DFT results

Task: estimate the PBEsol on HSE06 geometries result for the phosphorus-bismuth pair (P_Ge–Bi_Ge) in Ge (at the measured lattice, charge +1, spin 1/2, about Cs symmetry, nucleus: Ge with 3 Ge at 2.42 to 2.44 Å and 1 Bi at 2.70 Å, 4.52 Å from the atom with the most spin, mean of 2 alike) (remark: this charge is never the stable one; the isotropic part lacks core polarization).
Answer: isotropic component of the germanium-73 hyperfine tensor -14.9 MHz and ⁷³Ge axial hyperfine parameter b (defined by A∥ = a + 2b) -3.07 MHz